DFT results

[TASK] interstitial O atom in the vicinity of the a-Al2O3/a-SiO2 interface, depth 3.4 Å in amorphous Al2O3 measured from interface 1, bonds to 1 O and 1 Si in the +1 charge state and to 2 Si in the -2 state (remark: one site in one model; shallow levels aren't counted; includes a wider rearrangement of the stack; the defect moves or rebonds away from this site; its depth differs with its charge): stable charge with the Fermi level at the VBM of amorphous Al2O3 = 1 e, stable charge with the Fermi level at the CBM of amorphous Al2O3 = -2 e